Calculated properties

Cd₈O₅SeTe₂ (space group Pmm2, #25) by DFT (PBEsol) => average DOS within approximately ±0.4 eV of the Fermi level 0.121 states/eV per atom
L10 VIr (space group P4/mmm), Ni substituting for Ir, 1 in 16 by r²SCAN+rVV10 => average DOS within approximately ±0.4 eV of the Fermi level 0.975 states/eV per atom